According to PBE+rVV10L, rock-salt scandium nitride(0 0 1) (Fm-3m, No. 225) (8.9 Å film) has a mean density of states in a window of roughly ±0.2 eV centred on EF of 0.016 states/eV per atom. According to DFT-PBEsol, a neutral Ge vacancy (next to 7 Co, 3 Ge and 3 Si) in Co2GeSi (P21) (32-atom cell) has an average displacement of first-nearest-neighbor atoms away from the defect site of -0.041 angstrom and a maximum host-atom displacement of 0.167 angstrom. At the DFT-r2SCAN level, a neutral S antisite on the Sn site (site 3 of 5) in cadmium tin sulfide CdSn5S6 (Pm, No. 6) (24-atom cell) shows a theoretical maximum bandgap in the neighbourhood of the Fermi energy of 0.620 eV and a theoretical HOMO-LUMO gap of 0.620 eV. At the PBE+D3(BJ) level, the tin platinum sulfide SnPtS4 (P2/m, No. 10) shows a mean atomic volume of 20 Å3/atom.